Computed values

monoclinic W3MoO12 (Cm, monoclinic) / DFT (r2SCAN) / E_f: -2.26 eV/atom